Calculated properties

Within DFT-HSE06, a neutral Pt antisite on the Ti site (13-fold site) in PtTi₆Ge₂ (P6̄2m, #189) (27-atom cell, chemical potentials of the pure elements) (remark: doubtful: it includes the strain energy of another functional's geometry) is found to have a formation energy E_f of 0.08 eV.
Within DFT-HSE06, a neutral Al self-interstitial in Al₃NiPt₂ (R3m, #160) (24-atom cell, chemical potentials of the pure elements) (remark: doubtful: it includes the strain energy of another functional's geometry) is found to have a formation energy E_f of -3.09 eV.
A neutral N vacancy in Hf₃N (P6₃22, #182) (Hf-rich environment, 24 atoms per supercell) was studied in DFT-HSE06 (remark: doubtful: it includes the strain energy of another functional's geometry), where its formation energy E_f equals 0.14 eV.
A neutral Ir vacancy in IrFr₄O₄ (C2/m, #12) (36-atom cell, chemical potentials of the pure elements) was studied in MS1 (remark: not the ground state; doubtful: it includes the strain energy of another functional's geometry), where its formation energy E_f equals 4.98 eV.
Within DFT-r2SCAN, a neutral P antisite on the Pd site (10-fold site) in Pd₆Y₂P₃ (P31m, #157) (33-atom cell, chemical potentials of the pure elements) is found to have a formation energy E_f of 0.58 eV.
Within SG4, a neutral interstitial Li atom in SnSrF₆ (P312, #149) (24-atom cell, chemical potentials of the pure elements) is found to have a formation energy E_f of -1.20 eV.
Within PET-OMAD-S (machine-learned potential), a neutral interstitial H atom in Bi₂La₃Te (Immm, #71) (30-atom cell, chemical potentials of the pure elements) is found to have a formation energy E_f of -0.75 eV.
A neutral Nb antisite on the Mo site in MoV₂Nb (P4/mmm, #123) (32-atom cell, chemical potentials of the pure elements) was studied in DFT-HSE06 (remark: doubtful: it includes the strain energy of another functional's geometry), where its formation energy E_f equals 0.49 eV.
Within BLYP, a neutral Mg vacancy (next to 2 Cu, 1 Ir, 5 La and 4 Mg) in CuIrLa₂Mg₄ (Amm2, #38) (24-atom cell, chemical potentials of the pure elements) (remark: doubtful: it includes the strain energy of another functional's geometry) is found to have a formation energy E_f of 1.29 eV.
A neutral Rh antisite on the Co site in CoRhY₂C (P4/mmm, #123) (30-atom cell, chemical potentials of the pure elements) was studied in DFT-HSE06 (remark: doubtful: it includes the strain energy of another functional's geometry), where its formation energy E_f equals -1.18 eV.
Within SevenNet-l3i5 (machine-learned potential), a neutral Sn vacancy (next to 6 Cu and 2 Ni) in SnNiCuAg (R3̄m, #166) (32-atom cell, chemical potentials of the pure elements) is found to have a formation energy E_f of 0.32 eV.
Within SevenNet-0 (machine-learned potential), a neutral Li self-interstitial in LiRbCl₂ (P4/nmm, #129) (32-atom cell, chemical potentials of the pure elements) is found to have a formation energy E_f of -0.84 eV.
A neutral interstitial Li atom in Ti₂Al₂GeO₉ (C2/m, #12) (56-atom cell, chemical potentials of the pure elements) was studied in r2SCAN+rVV10 (remark: doubtful: the cell isn't fully relaxed), where its formation energy E_f equals -1.51 eV.
Within DFT-HSE06, a neutral Na vacancy (site 1 of 2) in BiTlNa₂I₆ (R3, #146) (30-atom cell, chemical potentials of the pure elements) (remark: doubtful: it includes the strain energy of another functional's geometry) is found to have a formation energy E_f of 3.60 eV.
A neutral P vacancy (site 1 of 2) in In₈P₅As₂Sb (Amm2, #38) (32-atom cell, chemical potentials of the pure elements) was studied in DFT-r2SCAN (remark: doubtful), where its formation energy E_f equals 2.76 eV.
Within PET-OMat-S (machine-learned potential), a neutral Sc vacancy (14-fold site) in GaPtRh₂Sc₄ (R3̄m, #166) (32-atom cell, chemical potentials of the pure elements) is found to have a formation energy E_f of 1.88 eV.